Simulation summary

- CH₃CH(CH₃)NCCH₂–NiSi(010) adsorption system (nickel/silicon surface termination, Miller indices in the b < a < c setting): rev-vdW-DF2 change in zero-point energy upon adsorption 0.06 eV, q_ads (Bader) -1.40 e, ΔΦ upon adsorption (1 adsorbate per 1.16 nm²) -0.70 eV, highest unscaled harmonic adsorbate frequency ω_max 3109 cm-1
- cyclo[CH(SiH₃)CHCHCHCH] adsorbed on Si-terminated ZrSi₂(021) (axes c < a < b): rev-vdW-DF2 change in zero-point energy upon adsorption 0 eV, q_ads (Bader) -1.14 e, ΔΦ upon adsorption (1 adsorbate per 0.92 nm²) -0.69 eV, highest unscaled harmonic adsorbate frequency ω_max 3031 cm-1
- N,N'-dimethylacetamidinate complex Al(Me-amd)Cl₂ adsorbed on the Al-terminated (10-11) surface of Ni₂Al₃, Me-amd: N,N'-dimethylacetamidinate: rev-vdW-DF2 change in zero-point energy upon adsorption 0.01 eV, q_ads (Bader) -2.84 e, ΔΦ upon adsorption (1 adsorbate per 1.21 nm²) 0.30 eV, highest unscaled harmonic adsorbate frequency ω_max 3042 cm-1
- AlH3(N(CH3)3) adsorbed on Al/Cu-terminated θ-CuAl2(101): rev-vdW-DF2 (remark: a bond is so stretched that an adsorbate may be little more than its pieces) change in zero-point energy upon adsorption 0.03 eV, q_ads (Bader) -0.84 e, ΔΦ upon adsorption (1 adsorbate per 1.41 nm²) -1.31 eV, highest unscaled harmonic adsorbate frequency ω_max 3047 cm-1
- Ni(CH₂CHCH₂)₂ on the Al-terminated (100) surface of NiAl: rev-vdW-DF2 change in zero-point energy upon adsorption -0.06 eV, q_ads (Bader) -3.41 e, ΔΦ upon adsorption (1 adsorbate per 1.0 nm²) -0.35 eV, highest unscaled harmonic adsorbate frequency ω_max 3087 cm-1
- Ru(chd)(CO)3 adsorbed on Ru/Si-terminated CsCl-type RuSi(110), chd: 1,3-cyclohexadiene: rev-vdW-DF2 change in zero-point energy upon adsorption 0.01 eV, q_ads (Bader) -0.35 e, ΔΦ upon adsorption (1 adsorbate per 1.7 nm²) -0.47 eV
- Cu(P(CH3)3)Cp adsorbed on Al/Cu-terminated η2-CuAl(001) (axes b < c < a): rev-vdW-DF2 change in zero-point energy upon adsorption 0 eV, q_ads (Bader) -0.71 e, ΔΦ upon adsorption (1 adsorbate per 1.48 nm²) -0.70 eV, highest unscaled harmonic adsorbate frequency ω_max 3143 cm-1